Computed values

H-terminated Si(111) (one H per surface Si) after addition of 2.6 HF per nm², recoil ejection of Si2HF3 from the surface, 15.97 eV of recoil energy imparted along the outward normal to the entire Si2HF3 moiety, attached via 2 Si–Si bonds with its Si lying 2.96 Å beneath the topmost atom, 1.15 nm² simulation cell, 0 K, single run / r2SCAN molecular dynamics / net restoring force F acting on the recoiling Si2HF3 at 10.3 fs 2.36 eV/Å / net restoring force F acting on the recoiling Si2HF3 at 20.8 fs 3.29 eV/Å / net restoring force F acting on the recoiling Si2HF3 at 31.3 fs 3.28 eV/Å / net restoring force F acting on the recoiling Si2HF3 at 41.8 fs 3.24 eV/Å / net restoring force F acting on the recoiling Si2HF3 at 55.3 fs 1.70 eV/Å / net restoring force F acting on the recoiling Si2HF3 at 67.3 fs 1.57 eV/Å